1. Pb2Y2ZnW2O12 (R-3), +1% biaxial strain in the (0001) plane: DFT-PBEsol mean electron mass 1.62 electron masses